Calculated properties

At the HSE12 level, BrCs2F6Fe (I4/mmm, tetragonal) (+2.4% strain applied along the [110] axis) shows a magnetic moment per atom of 0.5 μB/atom.
According to LAK, Bi2FeMnO6 (R-3, rhombohedral) has a magnetic moment per atom of 0.7 μB/atom.
According to rVV10, Pt4Se8Te2V (P3m1, trigonal) has a heat of formation of -0.4 eV atom⁻¹.
According to r²SCAN+D3(BJ), Cl6NS2Sb (Immm, orthorhombic) (2 GPa) has a theoretical direct gap E_g,dir of 1.614 eV.